First-principles data

Crystal, System, Method, Remark, (+/0) CTL below the CBM [eV], (0/−) CTL below the CBM [eV], (+/0) CTL above the VBM [eV], (0/−) CTL above the VBM [eV]
N on O's site in amorphous InGaZnO4, "at an O site originally bonded to Ga at 1.83 Å, Ga at 1.85 Å, Zn at 1.96 Å", HISS, "a learned potential made the glass; not checked against measurements, and a related check on crystals missed; a single hole may be bound too weakly; one site in one model", 1.87, 0.79, 1.58, 2.66